- AgAl (space group P-6m2), (11-20) surface, 5.8 Å film: GGA-PBEsol (remark: doubtful) density of states within about 0.2 eV of the Fermi energy 0.339 states/eV per atom
- TiWN2 (space group P-3m1, trigonal), (10-10) surface plane, 7.4 Å film: GGA-PBEsol density of states within about 0.2 eV of the Fermi energy 0.534 states/eV per atom